DFT results

Formula & Symmetry & System & Method & Remark & Result \\
\hline
VSn2PtSe8 & P3m1 & +1.6% uniaxial strain along [0001], other dimensions held & GGA-PBEsol & - & density of states within about 0.4 eV of the Fermi level 0.365 states/eV per atom; spin polarisation near the Fermi level 57.65 %; largest spin moment on one atom 1.913 μB \\
cubic PtFe15 & Pm-3m, No. 221 & - & AM05 & - & density of states within about 0.4 eV of the Fermi level 0.886 states/eV per atom; spin polarisation near the Fermi level 13.04 %; largest spin moment on one atom 2.418 μB \\
TiNbC & P3m1 & P3m1 order with 50% unlike pairs & SOGGA11 & - & density of states within about 0.4 eV of the Fermi level 0.851 states/eV per atom; energy relative to the P-3m1 order with 12% unlike pairs 10.76 meV/atom \\
orthorhombic Co3Pt2PdNi6 & Pmm2, No. 25 & - & r²SCAN & - & density of states within about 0.4 eV of the Fermi level 0.968 states/eV per atom; spin polarisation near the Fermi level -70.69 %; largest spin moment on one atom 2.098 μB \\
orthorhombic HfZr2Pt4Ge4 & Immm, No. 71 & at the lattice parameters of HfZr2Ni4Ge4 & GGA-PBEsol & - & density of states within about 0.4 eV of the Fermi level 0.280 states/eV per atom; shear modulus (Hill average) 110.5 GPa; Young's modulus (Hill average) 299.4 GPa; Poisson's ratio (Hill average) 0.355; longitudinal speed of sound in a polycrystal 5.771 km/s; transverse speed of sound in a polycrystal 2.735 km/s \\
Nb3MoCu2Al6 & P3m1 & +4.5% shear strain between [11-20] and [0001] & GGA-PBEsol & - & density of states within about 0.4 eV of the Fermi level 0.355 states/eV per atom; energy relative to the unstrained cell 10.28 meV/atom; shear stress 4.936 GPa \\
monoclinic Zr2Pt2Se5Te3 & Pm, No. 6 & [100] axis strained uniaxially by +1.6% & OFR2 & - & density of states within about 0.4 eV of the Fermi level 0.256 states/eV per atom \\
Pt4CoNi & P4/nmm & - & HSE & - & density of states within about 0.4 eV of the Fermi level 0.372 states/eV per atom; spin polarisation near the Fermi level -16.40 %; largest spin moment on one atom 2.439 μB \\
Ta12RhAuSb2 & Pmm2 & - & HSE & - & density of states within about 0.4 eV of the Fermi level 0.577 states/eV per atom \\
Si3GeSn2 & P3m1 & -3% biaxial strain in the (0001) plane & HSE & - & density of states within about 0.4 eV of the Fermi level 0.131 states/eV per atom \\
GeSn3S7Te & P3m1 & - & rev-vdW-DF2 & - & density of states within about 0.4 eV of the Fermi level 0.219 states/eV per atom \\
orthorhombic Ni2In & Pnma, No. 62 & - & DFT-LDA & - & density of states within about 0.4 eV of the Fermi level 0.792 states/eV per atom \\
orthorhombic Ti3TaCo4Al4 & Pmm2, No. 25 & - & OFR2 & - & density of states within about 0.4 eV of the Fermi level 0.985 states/eV per atom \\
rhombohedral Ti2Al3Pt3 & R-3m, No. 166 & - & WC & doubtful: the average over energy may be far from the value at the Fermi level itself, and can even change the other way & density of states within about 0.4 eV of the Fermi level 0.643 states/eV per atom \\
orthorhombic ordered PtSi0.5Sn0.5 & Fdd2, No. 43 & at the lattice parameters of Pt2GeSn & r²SCAN & - & density of states within about 0.4 eV of the Fermi level 0.375 states/eV per atom \\
MnFePtCo & Imm2 & - & GGA-PBEsol & - & density of states within about 0.4 eV of the Fermi level 1.326 states/eV per atom; largest spin moment on one atom 2.514 μB \\
tetragonal HfZrAg & P4/mmm, No. 123 & - & SG4 & - & density of states within about 0.4 eV of the Fermi level 0.636 states/eV per atom \\
hexagonal URu4B & P6/mmm, No. 191 & - & TM & - & density of states within about 0.4 eV of the Fermi level 1.275 states/eV per atom; spin polarisation near the Fermi level 14.68 %; largest spin moment on one atom 1.775 μB \\
rhombohedral Nb6Au7 & R-3m, No. 166 & at the lattice parameters of Nb6Ni7 & GGA-PBEsol & - & density of states within about 0.4 eV of the Fermi level 0.714 states/eV per atom \\
AuAg2Sn3 & P63/mmc & - & MS1 & - & density of states within about 0.4 eV of the Fermi level 0.345 states/eV per atom \\
monoclinic FeCo6Ga3 & P2_1/m, No. 11 & [100] axis strained uniaxially by -3% & r²SCAN & - & density of states within about 0.4 eV of the Fermi level 0.491 states/eV per atom; spin polarisation near the Fermi level -31.36 %; largest spin moment on one atom 3.046 μB; energy relative to the unstrained cell 8.763 meV/atom; uniaxial stress, positive in tension -8.162 GPa \\
monoclinic Fe3Pb4 & C2/m, No. 12 & - & GGA-PBEsol & - & density of states within about 0.4 eV of the Fermi level 0.762 states/eV per atom; largest spin moment on one atom 2.384 μB \\
trigonal Ti2Ta2S5Se3 & P3m1, No. 156 & at 3 gigapascals & rev-vdW-DF2 & - & density of states within about 0.4 eV of the Fermi level 0.398 states/eV per atom \\
Ta5NbMo6 & Immm & -1.5% biaxial strain in the (100) plane & r²SCAN & - & density of states within about 0.4 eV of the Fermi level 0.692 states/eV per atom; energy relative to the unstrained cell 7.819 meV/atom; mean in-plane stress, positive in tension -5.234 GPa \\
orthorhombic LiMgCu12Al2 & Imm2, No. 44 & +1.6% (010) biaxial strain, out-of-plane dimension fixed & GGA-PBEsol & - & density of states within about 0.4 eV of the Fermi level 0.278 states/eV per atom; energy relative to the unstrained cell 5.726 meV/atom; mean in-plane stress, positive in tension 4.603 GPa \\
Au6In5 & C2/m & -4.5% uniaxial strain along [100] & TM & doubtful: it relaxed to a cell whose proportions differ from the given one's by over 8% & density of states within about 0.4 eV of the Fermi level 0.312 states/eV per atom; energy relative to the unstrained cell 9.780 meV/atom; uniaxial stress, positive in tension -3.358 GPa \\
trigonal NbPt4S6Se4 & P3m1, No. 156 & - & DFT-LDA & - & density of states within about 0.4 eV of the Fermi level 0.227 states/eV per atom \\
trigonal Sn7Ge4Pb & P3m1, No. 156 & - & OFR2 & - & density of states within about 0.4 eV of the Fermi level 0.103 states/eV per atom \\
trigonal Hf4WSe6Te4 & P3m1, No. 156 & - & HSE03 & - & density of states within about 0.4 eV of the Fermi level 0.219 states/eV per atom \\
monoclinic CdHg3Ge2Si2P8 & C2, No. 5 & at the lattice parameters of CdHg3Sn2Si2P8 & GGA-PBEsol & - & density of states within about 0.4 eV of the Fermi level 0.211 states/eV per atom \\
tetragonal GdMoO4 & I4_1/amd, No. 141 & - & r²SCAN & - & density of states within about 0.4 eV of the Fermi level 0.353 states/eV per atom; spin polarisation near the Fermi level 86.38 %; largest spin moment on one atom 6.770 μB \\
hexagonal ordered TiSe1.5Te0.5 & P-6m2, No. 187 & ε = +2.4% along [0001], all other strain components zero & HSE06+D3(BJ) & - & density of states within about 0.4 eV of the Fermi level 0.280 states/eV per atom \\